| Compound | Symmetry | Case | Theory | Result |
|---|---|---|---|---|
| trigonal Nb<sub>3</sub>Ru<sub>2</sub>Mo<sub>4</sub> | P-3m1, no. 164 | - | MACE-MPA-0 (machine-learned potential) | volume per atom 16.1 A^3/atom |
| D022 TaPd<sub>3</sub> | I4/mmm, no. 139 | +1.6% [100] uniaxial strain | SevenNet-l3i5 (machine-learned potential) | total energy per atom referenced to zero strain 1.314 meV atom⁻¹; uniaxial stress (tension positive) 1.714 GPa |